First-principles data

Formula & Space group & System & Functional & Remark & Result \\
\hline
tetragonal magnesium yttrium germanide (Mg₂YGe₂) & I4/mmm & La_{Y}, sublattice concentration 1/5 & r²SCAN & - & energy of substitution -0.56 eV \\
triclinic K₂Cu₃Se₄O₁₂ & P1̄ & Cl_{O} (site 5 of 6), sublattice concentration 1/24 & r²SCAN & - & lattice constant a 5.502 Å; b-axis lattice constant 7.451 Å; cell length c 8.488 Å; mean separation between the doped site and its nearest neighbour (NN) 2.316 Å; relative change in mean atomic volume 6.080 % \\
L12 Fe₃Pt & Pm3̄m & Ge_{Fe}, sublattice concentration 1/24 & r²SCAN & doubtful: the cells may differ in a second way, such as a distortion that only some of them made, so their differences needn't come from the stated change & energy of substitution -0.42 eV \\
ScY$_3$O$_6$ & R-3, #148 & sodium dopant on a scandium site (site 1 of 2), 1 out of 4 & GGA-PBEsol & - & net spin magnetic moment per cell 2 Bohr magnetons; largest atomic spin magnetic moment 0.177 Bohr magnetons \\
tetragonal Sc-Pt-Zn compound ScPt₂Zn & I4̄m2 & (100) facet, 7.6-Å-thick slab & r²SCAN+rVV10 & - & work function Φ 4.33 eV \\
rhombohedral SrB₂PtO₆ & R3̄ & Ga_{B}, sublattice concentration 1/8 & HSE & - & energy of substitution 2.71 eV \\
tetragonal nickel(II) aluminate (NiAl₂O₄) & I4₁/amd & Li_{Al}, sublattice concentration 1/8 & GGA-PBEsol & - & lattice constant a 5.696 Å; cell length c 8.042 Å; average distance from the impurity site to the 6 nearest atoms 2.036 Å; relative change in mean atomic volume -0.685 % \\
trigonal HfPt₃Se₅Te₃ & P3m1 & - & r²SCAN+D3(BJ) & - & lattice constant a 3.819 Å; cell length c 22.36 Å \\